[PBEsol] Mg3O4Zn [Cmmm], at 2 GPa: softest optical mode frequency at q = 0 (negative if unstable) = 159.7 cm^-1, isotropic average of the lattice thermal conductivity tensor at 300 K = 20.25 W/m-K, κl,avg (300 K, no isotope scattering) = 21.11 W/m-K
[MACE-MPA-0 (machine-learned potential)] CTi6Zn2 [P-62m]: softest optical mode frequency at q = 0 (negative if unstable) = 79.82 cm^-1